| Compound | Symmetry | System | Functional | Site spin magnetisation (Voronoi-cell integration) [electrons] |
|---|---|---|---|---|
| monoclinic HfO2 | P21/c | Nb on Hf's site next to Sn on Hf's site, charge 0, spin 1/2, about C1 symmetry, nucleus: Hf with 7 O at 2.05 to 2.26 Å, 4.04 Å from the atom with the most spin | PBEsol on HSE06 geometries | 0.005 |
| 3C-SiC | - | gold-on-silicon substitution, 3C polytype, charge -2, spin 1/2, about Cs symmetry, nucleus: Si with 4 C at 1.81 to 1.90 Å, 4.99 Å from the atom with the most spin | DD-PBE0 on HSE06 geometries | 0.009 |